Computed values

Task: estimate the r2SCAN meta-GGA result for tetragonal InFeCu₂S₄ (I4̄2m, No. 121).
Answer: per-atom electron population of the occupied Cu(3d) states 9.7, occupied Cu 3d band center relative to the valence band maximum -1.93 eV, per-atom electron population of the occupied Fe(3d) states 6.2, occupied Fe 3d band center relative to the valence band maximum -4.21 eV, per-atom electron population of the occupied In(5s) states 1.0 and occupied In 5s band center relative to the valence band maximum -7.23 eV